Calculated properties

When the (100) surface of IrSi [P21/c] (4.2 Å film) is calculated with PBEsol, the surface formation energy is 1.7 J m-2.

We ran r2SCAN on the (112̄0) surface of ZrSrPI [R3m] (4.0 Å film) and found that its surface formation energy is 0.7 J m-2.

We ran HSE06 on the (112̄0) surface of GaTi₄GeN₂ [P6̄m2] (7.5 Å film) (remark: doubtful: it includes the strain energy of another functional's geometry) and found that its surface formation energy is 2.1 J m-2.

When the (010) surface of Ti2V3Si4 [P21/c] (12.8 Å film) is calculated with PBEsol, the surface formation energy is 2.8 J m-2.

When the (1 0 0) surface of Pt₂IrMo₃ [P2/m] (4.9 Å film) is calculated with HSE06 (remark: doubtful: it includes the strain energy of another functional's geometry), the surface formation energy is 2.5 J m-2.

We ran PBEsol on the (112̄0) surface of GaPd₂La [R3̄m] (13.1 Å film) and found that its surface formation energy is 1.3 J m-2.

We ran PBEsol on the (11-20) surface of CdBiSb [P3m1] (6.4 Å film) and found that its surface formation energy is 0.4 J m-2.

We ran r2SCAN on the (010) surface of ScNbO4 [C2/c] (10.5 Å film) (remark: doubtful: the cells may differ in a second way, such as a distortion that only some of them made, so their differences needn't come from the stated change) and found that its surface formation energy is 1.1 J m-2.

When the (1 0 0) surface of Hf₂ScSi₂ [P4/mbm] (10.5 Å film) is calculated with PBEsol, the surface formation energy is 2.3 J m-2.

We ran LDA+U on the (0001) surface of plutonium trichloride [P6₃/m] (8.3 Å film) and found that its surface formation energy is 0.4 J m-2.

When the (0001) surface of GaMg₃ [R3̄m] (9.9 Å film) is calculated with HSE06 (remark: doubtful: it includes the strain energy of another functional's geometry), the surface formation energy is 0.6 J m-2.

We ran HSE06 on the (1 0 0) surface of Al₂Ga₂Mn₃ [C2/m] (8.1 Å film) (remark: doubtful: it includes the strain energy of another functional's geometry) and found that its surface formation energy is 1.3 J m-2.

We ran r2SCAN+SOC on the (0 0 1) surface of MoTiSi₄ [C2/m] (14.1 Å film) (remark: doubtful: it includes the strain energy of another functional's geometry) and found that its surface formation energy is 1.3 J m-2.

We ran optB86b-vdW on the (001) surface of HfAs [Cmcm] (4.4 Å film) (remark: doubtful: it includes the strain energy of another functional's geometry) and found that its surface formation energy is 1.5 J m-2.

When the (1 1 0) surface of half-Heusler PtLuSb (13.7 Å film) is calculated with HSE06 (remark: doubtful: it includes the strain energy of another functional's geometry), the surface formation energy is 1.3 J m-2.

When the (1 0 0) surface of NiRuTi₂Ge₂ [Pmn2₁] (3.8 Å film) is calculated with PBEsol, the surface formation energy is 2.0 J m-2.

When the (1 1 0) surface of CoIrMo₂ [P4/mmm] (5.7 Å film) is calculated with r2SCAN, the surface formation energy is 3.2 J m-2.

We ran HSE06 on the (1 0 1) surface of InLaOSe₂ [P4/nmm] (7.8 Å film) and found that its surface formation energy is 0.4 J m-2.

We ran r2SCAN on the (1 0 0) surface of CdK₂SiTe₄ [I4̄2m] (8.5 Å film) and found that its surface formation energy is 0.2 J m-2.

When the (110) surface of ZrRuRhGa [F-43m] (8.8 Å film) is calculated with r2SCAN, the surface formation energy is 2.1 J m-2.

We ran r2SCAN on the (1 0 0) surface of InPd₇Ge₂ [I4/mmm] (6.0 Å film) and found that its surface formation energy is 1.3 J m-2.

When the (0 0 1) surface of In₅AuPd₆ [Immm] (20.5 Å film) is calculated with r2SCAN, the surface formation energy is 0.9 J m-2.

We ran r2SCAN on the (1 1 0) surface of CuPt₅ [P4/mmm] (3.9 Å film) and found that its surface formation energy is 2.1 J m-2.

When the (112̄0) surface of ZrHf₂N₂ [R3m] (9.6 Å film) is calculated with PET-OMat-S (machine-learned potential), the surface formation energy is 1.9 J m-2.